Formula, Symmetry, System, Method, Calculated E_g^dir [eV]
TiSiC2, P3m1, "+2% biaxial strain in the (0001) plane, other dimensions held", HSE06+D3(BJ), 2.062
ScAgOSe, "I41md, no. 109", on the lattice of GdAgOSe, GGA-PBEsol, 1.877